DFT results

r2SCAN+rVV10 predicts that rutile TiO2 with 1 Ti replaced by Ta and 1 O by N in a supercell of 8 formula units (energetically most favorable arrangement found, stress-free monoclinic cell (Cm), referred to ideal rutile axes with a ≤ b) (remark: not checked against measurements; undoped rutile TiO2 comes out much too soft; includes local shifts around the defects) has a mean polar displacement of Ti along a of 0.010 Å, a mean polar displacement of Ti along b of 0.010 Å and a mean polar displacement of Ti along c of 0.002 Å. r2SCAN+rVV10 gives a (111) superlattice of perovskite SrTiO3 and BaTiO3 (1 and 3 cation planes in turn, stress-free, space group R3m, pseudocubic axes a ≤ b ≤ c) (remark: not checked against measurements; omits the quantum motion that keeps real SrTiO3 non-polar) a mean polar displacement of Ti along a of 0.092 Å, a mean polar displacement of Ti along b of 0.092 Å and a mean polar displacement of Ti along c of 0.092 Å. GGA-PBEsol gives rutile TiO2 with 2 Ti replaced by La and 2 O by Cl in a supercell of 8 formula units (most stable of the configurations tested, unstressed P1 structure, axes as in ideal rutile with a ≤ b) (remark: not checked against measurements; the rutile cell is probably only metastable; the rutile cell is partly reconstructed; undoped rutile TiO2 comes out much too soft; includes local shifts around the defects) a mean polar displacement of Ti along a of 0.075 Å, a mean polar displacement of Ti along b of 0.068 Å, a mean polar displacement of Ti along c of 0.102 Å and an ionic polarization from formal charges of 18.1 μC/cm². r2SCAN+rVV10 predicts that Zr-alloyed SrTiO3 perovskite with 1 Zr on the Ti sublattice per 4 formula units (P1 phase, (001) film, biaxial strain of +2%, a ≤ b in pseudocubic notation) (remark: not checked against measurements; for one orientation of the dopants; omits the quantum motion that keeps real SrTiO3 non-polar; includes local shifts around the defects) has a mean polar displacement of Ti along a of 0.114 Å, a mean polar displacement of Ti along b of 0.115 Å and a mean polar displacement of Ti along c of 0.048 Å.